DFT results

CaLa2Ag6 in P6/mmm / r2SCAN / V/N: 24.5 Å3/atom
K4Li2AlGaP4 in I222 / r2SCAN / V/N: 23.0 Å3/atom
Ba6In4O10TeSe in I4/mmm, #139 / HSE06 / V/N: 19.3 Å3/atom
SrRuGe3 in P6_3/mmc, #194 / PBEsol / V/N: 19.0 Å3/atom
TiSi2-type RuAl2 / r2SCAN / V/N: 13.7 Å3/atom
AuAsTe in C2/m / PBEsol / V/N: 24.4 Å3/atom
Ca3InO in Pm-3m / SevenNet-0 (machine-learned potential) / V/N: 23.1 Å3/atom
Ba2Bi3SbO8 in Cm, #8 / r²SCAN+D3(BJ) / V/N: 19.3 Å3/atom
Sn3S4Te2 in C2/m, #12 / rVV10 / V/N: 27.7 Å3/atom
AlInN2 in Cmmm, #65 / r²SCAN+D3(BJ) / V/N: 13.3 Å3/atom
ZrTaPtGe2 in Cm, #8 / SevenNet-0 (machine-learned potential) / V/N: 17.9 Å3/atom
Ir7NiSnGe3 in Cm, #8 / SevenNet-l3i5 (machine-learned potential) / V/N: 14.9 Å3/atom
Ta3Te4 in P6_3/m, #176 / MACE-MPA-0 (machine-learned potential) / V/N: 25.8 Å3/atom
Ti6N in P-31m, #162 / PET-OMat-S (machine-learned potential) / V/N: 15.5 Å3/atom
BaMg in Pmma, #51 / r2SCAN / V/N: 42.0 Å3/atom
In3Se4 in Fd-3m / rMS-RPBEl / V/N: 28.5 Å3/atom